Sc3Pd2Al4 (P-6) was studied in DFT (r2SCAN), where its heat of formation equals -0.79 eV per atom.